Simulation summary

An In atom occupying a Si lattice site in Ni2MgSi2 [I4/mmm] (sublattice concentration 1/10) was studied in GGA-PBEsol, where its DOS within ~0.4 eV of EF equals 0.485 states/eV per atom.

A neutral Nb vacancy defect in Nb2TiGe2 [P4/mbm] (relative to the pure elements, supercell of 30 atoms) was studied in DFT-LDA (remark: doubtful: it includes the strain energy of another functional's geometry), where its formation energy equals 2.76 eV.

Within r2SCAN meta-GGA, a Zn atom occupying an Au lattice site in L12 Cu3Au [Pm-3m] (sublattice concentration 1/8) is found to have a DOS within ~0.4 eV of EF of 0.293 states/eV per atom.

Within HSE06 hybrid DFT, V2AgO6 [P-1] is found to have a theoretical VBM–CBM gap of 1.85 eV.

Within GGA-PBEsol, PbBiLaSnO6 [R3] is found to have an atomic volume of 15.6 Å³/atom.

A Sb atom occupying a Pt lattice site in PtTl2Cl4Br2 [I4/mmm] (sublattice concentration 1/4) was studied in HSE06 hybrid DFT, where its theoretical max. energy gap near EF equals 1.061 eV, its theoretical energy gap between occupied and unoccupied states equals 0.701 eV, its total spin moment per cell equals 1 μ_B and its maximum local spin moment equals 0.196 μ_B.

Neutral antisite Zr on the Ag sublattice in AgIrZrSc [F-43m] (relative to the pure elements, supercell of 32 atoms) was studied in optB88-vdW (remark: doubtful: it includes the strain energy of another functional's geometry), where its formation energy equals 0.37 eV.

Within r2SCAN meta-GGA, Zn5PtY6 [Cmmm] is found to have a theoretical VBM–CBM gap of 0.00 eV.

The (0 0 1) face of Al12Cr [Im-3] (slab thickness = 7.5 Å) was studied in GGA-PBEsol, where its DOS within ~0.2 eV of EF equals 0.436 states/eV per atom and its maximum local spin moment equals 0.830 μ_B.

Within DFT-LDA, a Zr atom occupying a Ca lattice site in RhNbCa [P4/nmm] (sublattice concentration 1/8) (remark: doubtful: it includes the strain energy of another functional's geometry) is found to have a substitution energy E_sub of 0.69 eV.

Within GGA-PBEsol, a neutral Ti vacancy defect in Nb2TiAs [P1] (relative to the pure elements, supercell of 32 atoms) (remark: doubtful: it relaxed to a cell whose proportions differ from the given one's by over 8%) is found to have a formation energy of 2.79 eV.

The (1 0 1) face of Rh2BaGe2 [I4/mmm] (slab thickness = 3.9 Å) was studied in HSE06 hybrid DFT (remark: doubtful), where its DOS within ~0.2 eV of EF equals 0.503 states/eV per atom.

Within r2SCAN meta-GGA, PbY7N8 [P4/mmm] (far configuration) (remark: doubtful) is found to have a pair association energy (negative favors association) of -0.283 eV.

Within GGA-PBEsol, a film with its surfaces parallel to the (10-10) planes of Mn2Ge (approx. thickness 14 Å, Ti instead of the outermost Mn) is found to have a net magnetization of 1.23 μB per atom.

A Ba atom occupying a Sr lattice site (site 1 of 2) in Bi2Sr2O7 [Imma] (sublattice concentration 1/8) was studied in r2SCAN meta-GGA, where its a-axis lattice constant equals 7.845 Å, its length of lattice vector b equals 10.83 Å, its c equals 7.935 Å, its ⟨d⟩ from the doped site to its 8 NNs equals 2.746 Å and its change in average atomic volume equals 1.135 %.

Within AM05, In substituting for Sn in Na2SnBr4 [Cmmm] (1 in 4) is found to have a total spin moment per cell of 1 μ_B and a maximum local spin moment of 0.384 μ_B.